When the reaction SiH4(g) → SiH3* + H* (dissociative adsorption) at the two atoms of one dimer (bare Si and bare Si) on otherwise Cl-covered Si(001)-2×1 (2.36 nm² cell) is calculated with transition-state theory on HSE06-D3(BJ)//r2SCAN+rVV10 with a CCSD(T) cluster correction (remark: r2SCAN+rVV10 missed its lab check on barriers), the base-10 logarithm of the per-site rate (s⁻¹, per free site) of barrier crossing from the gas at 1 Torr and 400 °C is 3.4, the base-10 logarithm of the per-site rate (s⁻¹, per free site) of barrier crossing from the gas at 1 Torr and 600 °C is 3.3, the base-10 logarithm of the per-site rate (s⁻¹, per free site) of barrier crossing from the gas at 1 Torr and 800 °C is 3.3, the base-10 logarithm of the per-site rate (s⁻¹, per free site) of barrier crossing from the gas at 1 Torr and 1000 °C is 3.3, the log10 k_ads→TS (k in s⁻¹) at 400 °C is 9.7 and the log10 k_ads→TS (k in s⁻¹) at 600 °C is 10.3. We ran transition-state theory on HSE06-D3(BJ)//r2SCAN+rVV10 on the etch step (*O)3Si(CH3) + HCl(g) → (*O)3SiCl + CH4(g) (HCl replacing CH3) on a-SiO2 (4.1 Si-CH3/nm²) (Si site with initial Si-O bond lengths of 1.62, 1.64 and 1.67 Å and Si-C of 1.85 Å, cleavage of the 1.85 Å bond, 1.45 nm² surface cell) (remark: r2SCAN+rVV10 missed its lab check on barriers; may include the release of crowding strain; one patch of a glass that a learned potential made; one site of one small amorphous model) and found that its log10 reaction rate (s⁻¹ per free site, from gas, 1 Torr, 25 °C) is -25.9, its log10 reaction rate (s⁻¹ per free site, from gas, 1 Torr, 250 °C) is -13.7, its log10 reaction rate (s⁻¹ per free site, from gas, 1 Torr, 600 °C) is -7.1, its log10 of the elementary-step rate constant in s⁻¹ from the adsorbed state at T = 25 °C is -21.6, its log10 of the elementary-step rate constant in s⁻¹ from the adsorbed state at T = 250 °C is -7.3 and its log10 of the elementary-step rate constant in s⁻¹ from the adsorbed state at T = 600 °C is 0.2.